bare Cu(111) surface, surface Cu atom (bonded to 9 Cu, and to F of the adsorbate; level with the adsorbate-free surface's top heavy atom; one of 3 alike) beside reacted FNO (split into F (on Cu) and NO (on Cu)), adsorbate coverage of 1.14 per nm²
functional: r²SCAN on r²SCAN+rVV10 geometries
remark: other products may be lower
ground-state q_Bader(Cu): 0.18 e
q_Bader(Cu) with the core hole (hole charge included): 0.68 e